[r2SCAN+D4] trigonal GeSb4Te7: conduction-band effective mass = 0.25 m₀
[r2SCAN] Pt7Ga (space group Fm-3m): ΔE_f = -0.22 eV atom⁻¹
[r2SCAN+D4] TiO(C2O4) (space group Imm2): magnetization M = 0.00 μ_B/atom
[r2SCAN] Na2TiTeO6 (space group R3): magnetization M = 0.00 μ_B/atom
[HSE06] K2LiOCl (space group P4/mmm): calculated electronic band gap = 3.73 eV
[r2SCAN+rVV10] Ca5Au2 (space group C2/c): ħω_p (largest principal component) = 3.10 eV, range of the plasma energy ħω_p over all directions (highest minus lowest) = 0.36 eV
[r2SCAN+rVV10] AlSiSe3 (space group R-3): calculated density = 4.29 g/cm3, decomposition energy ΔE_d (compound minus competing phases) = -6 meV per atom, crystal binding energy relative to isolated atoms = 4.06 eV atom⁻¹
[r2SCAN] RbY(SeO3)2 (space group Pnma) (remark: without LO-TO splitting): highest Γ-point phonon frequency = 864 cm^-1